Calculations on rhombohedral MgNi2SbO6 [R3] with r2SCAN+U yield a C11 of 267 GPa, a C12 of 169 GPa, a C13 of 113 GPa, a C33 of 266 GPa, a C44 of 45.5 GPa and a C14 of 16.8 GPa.